DFT results

Within r2SCAN+rVV10, Pm-3m ZrRu(110) on Fm-3m Cu(111), fit 2 is found to have a work of separation of 3.59 J m-2, a minimum atom–atom distance between film and substrate of 2.52 angstrom and a work function of the film minus that of the substrate of -0.650 eV.
Within r2SCAN+rVV10, R-3 Y6WO12(10-11) on I-42d CuGaS2(110) is found to have a work of separation of 1.27 J m-2, a minimum atom–atom distance between film and substrate of 1.84 angstrom and an interface dipole potential of -2.86 eV.
a film of Im-3m W(110) on Cmcm ZrSi2(010) was studied in r2SCAN+rVV10, where its work of separation equals 5.00 J m-2, its minimum atom–atom distance between film and substrate equals 2.49 angstrom and its work function of the film minus that of the substrate equals -0.361 eV.
R-3c NaNO3(10-14) with a Cmc21 Ge2ON2(110) overlayer, lattice match 2 was studied in r2SCAN+rVV10 with HSE06 band edges, where its valence band offset of the film with respect to the substrate equals 1.09 eV and its conduction band offset of the film with respect to the substrate equals 0.416 eV.
Pnma CaZrO3(010) with a C2/m CuAl(001) overlayer was studied in r2SCAN+rVV10 with HSE06 band edges (remark: this method failed a lab check: a barrier's change between two metals on one substrate), where its n-type Schottky barrier height equals 1.31 eV and its p-type Schottky barrier height equals 4.32 eV.
Within r2SCAN+rVV10 with HSE06 band edges, F-43m InSb(100) with a P4/nmm Bi2OS2(001) overlayer, lattice match 2 is found to have a valence band offset of the film with respect to the substrate of -1.47 eV and a conduction band offset of the film with respect to the substrate of -0.619 eV.
Within r²SCAN, Cu3W on amorphous ZrO2 (remark: a learned potential made the glass) is found to have a vacuum work function of the separated metal slab of 4.16 eV and an unrelaxed W_sep of 1.45 J m-2.
La6CoPb2 (space group Fm-3m, No. 225) (partner: Mg(0001), face: (1 1 1)) was studied in GGA-PBEsol, where its W_ad on Mg(0001) (PBEsol) equals 1.22 J m-2, its wetting ratio W_ad/2γ with Mg(0001) (PBEsol) equals 0.969 and its PBEsol interfacial energy with Mg(0001) equals 0.13 J m-2.
P4/nmm LaCuOSe(100) on I4/mmm Bi2O2Se(103) was studied in r2SCAN+rVV10, where its work of separation equals 0.926 J m-2, its minimum atom–atom distance between film and substrate equals 2.07 angstrom and its interface dipole potential equals -0.0517 eV.
Within r2SCAN+rVV10 with HSE06 band edges, Fm-3m SrS(100) with an Ia-3 Y2O3(110) overlayer is found to have a valence band offset of the film with respect to the substrate of -1.50 eV and a conduction band offset of the film with respect to the substrate of 0.763 eV.
Pnma LaBO3(101) with an Ia-3 In2O3(100) overlayer was studied in r2SCAN+rVV10 with HSE06 band edges, where its valence band offset of the film with respect to the substrate equals 0.725 eV and its conduction band offset of the film with respect to the substrate equals -3.41 eV.
a film of Imm2 Cu2SnTe3(121) on P63/mmc Ru(0001), lattice match 2 was studied in r2SCAN+rVV10, where its work of separation equals 2.45 J m-2, its minimum atom–atom distance between film and substrate equals 2.54 angstrom and its work function of the film minus that of the substrate equals -0.254 eV.
Within r2SCAN+rVV10, Pm-3m CoAl(110) on R-3m CaGa2As2(11-20) is found to have a minimum atom–atom distance between film and substrate of 2.34 angstrom and an interface dipole potential of 1.40 eV.
Within r²SCAN, Co3Nb on a-SiO2 (remark: a learned potential made the glass) is found to have a metal gate effective work function of 4.12 eV, a vacuum work function of the separated metal slab of 4.16 eV and an unrelaxed W_sep of 1.25 J m-2.
Within r2SCAN+rVV10, Fm-3m Pt(111) on C2/m In2Ge2O7(110), fit 2 is found to have a minimum atom–atom distance between film and substrate of 2.07 angstrom and an interface dipole potential of 0.317 eV.
Within r²SCAN, the MoSi2/InAs(001) contact is found to have an interfacial energy σ of 1.99 J m-2.
Within r2SCAN+rVV10 with HSE06 band edges, I4mm Pb2ZrTiO6(110) [perovskite (100)] with an Im-3m Na(100) overlayer (remark: this method failed a lab check: a barrier's change between two metals on one substrate) is found to have a p-type Schottky barrier height of 3.41 eV.
Within r2SCAN+rVV10, a film of P42/mnm IrO2(110) on P6/mmm TaB2(10-12) is found to have a work of separation of 4.71 J m-2, a minimum atom–atom distance between film and substrate of 2.05 angstrom and a work function of the film minus that of the substrate of 1.86 eV.
Within r2SCAN+rVV10 with HSE06 band edges, P42/n Ag4SiO4(101) with a P4/mmm NbIr(100) overlayer (remark: this method failed a lab check: a barrier's change between two metals on one substrate) is found to have an n-type Schottky barrier height of 0.237 eV and a p-type Schottky barrier height of 1.56 eV.
the InGaAs (12.5% In)/AlAsSb (25% Sb) heterojunction, (001) orientation, at the in-plane lattice constant of GaAs was studied in HSE06 + SOC, where its conduction band offset of the second layer with respect to the first layer equals 0.177 eV, its valence band offset of the first layer with respect to the second layer equals 0.139 eV, its calculated E_g(first layer) equals 1.09 eV and its calculated E_g(second layer) equals 1.41 eV.
Re(0001) on HfSiO4(101) (zircon structure) was studied in r2SCAN+rVV10, where its interfacial separation equals 2.35 angstrom.
Within r2SCAN+rVV10 with HSE06 band edges, Pd(110)/monolayer phosphorene (remark: the sheet didn't stay whole; this method failed a lab check: a barrier's change between two contacts, against spectra) is found to have an n-type Schottky barrier height of 0.594 eV and a p-type Schottky barrier height of 0.923 eV.
Within r2SCAN+rVV10 with HSE06 band edges, R-3m MgAl2Se4(0001) with a Pmc21 ScAlN2(010) [wurtzite (10-10)] overlayer is found to have a valence band offset of the film with respect to the substrate of 0.817 eV and a conduction band offset of the film with respect to the substrate of 3.07 eV.
Within r2SCAN+rVV10, a film of Pbcm PbO(100) on Fm-3m Rb2S(111) is found to have a work of separation of 0.187 J m-2, a minimum atom–atom distance between film and substrate of 3.65 angstrom and an interface dipole potential of 0.714 eV.